DFT results

tetragonal PbAgAs (P42/mmc), pressure: 3 GPa by PBEsol => lowest optical phonon frequency at Γ (imaginary shown as negative) -61.60 cm⁻¹
PbAlS2F (P4/mmm), +4.5% shear strain between [001] and [100] by PBEsol (remark: doubtful) => lowest optical phonon frequency at Γ (imaginary shown as negative) -46.71 cm⁻¹
Th3Al2 (P4/mbm), +3% biaxial strain in the (001) plane, other dimensions held by PBEsol => lowest optical phonon frequency at Γ (imaginary shown as negative) 34.97 cm⁻¹
tetragonal ordered Sc0.6In0.4N (I4/mmm) by PBEsol => lowest optical phonon frequency at Γ (imaginary shown as negative) 101.1 cm⁻¹
rhombohedral WVHfC2 (R3m) by PET-OMAD-S (machine-learned potential) => lowest optical phonon frequency at Γ (imaginary shown as negative) 89.55 cm⁻¹
In4PAs3 (R3m) by GFN1-xTB (tight binding) => lowest optical phonon frequency at Γ (imaginary shown as negative) 10.09 cm⁻¹
MgPbSe2 (R3m) by PBEsol => lowest optical phonon frequency at Γ (imaginary shown as negative) 19.98 cm⁻¹
hexagonal ordered Ta0.5Nb0.5P (P-6) by PET-MAD-S 1.6 (machine-learned potential) => lowest optical phonon frequency at Γ (imaginary shown as negative) -87.42 cm⁻¹
wurtzite InAs (P63mc) by PBEsol+D3(BJ) => lowest optical phonon frequency at Γ (imaginary shown as negative) 36.63 cm⁻¹
rutile SnO2 (P42/mnm) by MACE-MPA-0 (machine-learned potential) => lowest optical phonon frequency at Γ (imaginary shown as negative) 112.4 cm⁻¹
CsCl-type FeCo, -2% strain applied along the [110] axis by PBE => lowest optical phonon frequency at Γ (imaginary shown as negative) 236.0 cm⁻¹
orthorhombic ordered ZnS0.2Se0.6Te0.2 (Imm2) by Stillinger-Weber (force field) => lowest optical phonon frequency at Γ (imaginary shown as negative) 56.61 cm⁻¹
CaC2-type barium dioxide, +2% strain applied along the [100] axis by PBEsol => lowest optical phonon frequency at Γ (imaginary shown as negative) 141.1 cm⁻¹, one-third of the trace of the high-frequency dielectric tensor 3.670, isotropically averaged refractive index n(λ → ∞) 1.916; vs measured: unstrained BaO2 (I4/mmm): refractive index 1.775 (at 589 nm, middle principal value)
trigonal ordered MoSe1.5Te0.5 (P3m1), -1% strain applied along the [11-20] axis by MACE-MPA-0+D3(BJ) (machine-learned potential) => lowest optical phonon frequency at Γ (imaginary shown as negative) 20.60 cm⁻¹
rhombohedral ordered Mg0.5Zn0.5O (R-3m), -1% strain applied along the [1-100] axis by PET-OMAD-S (machine-learned potential) => lowest optical phonon frequency at Γ (imaginary shown as negative) 168.2 cm⁻¹
antiperovskite PbCa3O by r²SCAN => lowest optical phonon frequency at Γ (imaginary shown as negative) 98.23 cm⁻¹
hexagonal Mg7Li (P-6m2) by CHGNet 0.3.0 (machine-learned potential) => lowest optical phonon frequency at Γ (imaginary shown as negative) 67.54 cm⁻¹
cubic calcium difluoride (Fm-3m) by MACE-MPA-0 (machine-learned potential) => lowest optical phonon frequency at Γ (imaginary shown as negative) 209.6 cm⁻¹
Li2CuBr3 (P-3m1) by PBE+D3(BJ) => lowest optical phonon frequency at Γ (imaginary shown as negative) 50.84 cm⁻¹
orthorhombic SnHfSrPbO6 (Pmmm), pressure: 6 GPa by PBE => lowest optical phonon frequency at Γ (imaginary shown as negative) -159.4 cm⁻¹
orthorhombic In8CuAu (C222) by PET-OMat-S (machine-learned potential) => lowest optical phonon frequency at Γ (imaginary shown as negative) 31.49 cm⁻¹
HfSiC2 (P63mc) by PBEsol => lowest optical phonon frequency at Γ (imaginary shown as negative) 45.44 cm⁻¹
tetragonal ordered Zr0.5Ti0.5O2 (I-4m2), (001) in-plane biaxial strain of -2% by PBE => lowest optical phonon frequency at Γ (imaginary shown as negative) -89.47 cm⁻¹
cubic tungstia (Pm-3m), (110) in-plane biaxial strain of +0.8% by WC => lowest optical phonon frequency at Γ (imaginary shown as negative) -281.2 cm⁻¹
L10 AgAu (P4/mmm), +1.5% strain applied along the [100] axis by MACE-MPA-0 (machine-learned potential) => lowest optical phonon frequency at Γ (imaginary shown as negative) 88.11 cm⁻¹
cubic Y4Sb2S3 (P-43m) by PET-OMat-S+D3(BJ) (machine-learned potential) => lowest optical phonon frequency at Γ (imaginary shown as negative) -40.28 cm⁻¹
orthorhombic titanium orthosilicate (Cmmm) by LDA (remark: doubtful) => lowest optical phonon frequency at Γ (imaginary shown as negative) 124.5 cm⁻¹, one-third of the trace of the high-frequency dielectric tensor 5.726, isotropically averaged refractive index n(λ → ∞) 2.393
tetragonal FeLiP (P4/nmm), uniaxial strain ∥ [001]: +3%, transverse dimensions constant by PBEsol => lowest optical phonon frequency at Γ (imaginary shown as negative) 246.5 cm⁻¹
AlBNAs (P-6m2), at 1.5 GPa by PBE+D3 => lowest optical phonon frequency at Γ (imaginary shown as negative) 39.71 cm⁻¹
Hf2ZrVO8 (Pmm2) by MACE-MPA-0 (machine-learned potential) => lowest optical phonon frequency at Γ (imaginary shown as negative) -200.8 cm⁻¹
cubic AlPd2Mn (Fm-3m), at the lattice parameters of MnCu2Al by PBEsol => lowest optical phonon frequency at Γ (imaginary shown as negative) 171.1 cm⁻¹
tetragonal calcium titanium trioxide (P4mm), at the lattice parameters of PbTiO3 by PBEsol => lowest optical phonon frequency at Γ (imaginary shown as negative) 132.5 cm⁻¹, one-third of the trace of the high-frequency dielectric tensor 5.154, isotropically averaged refractive index n(λ → ∞) 2.270, refractive index difference ne − no -0.156; vs measured: unstrained CaTiO3 (Pnma): electronic permittivity 6 (from n squared), refractive index 2.4 (single crystal, at 589 nm); unstrained CaTiO3 (perovskite, Pnma): size of the birefringence 0.017 (at 589 nm)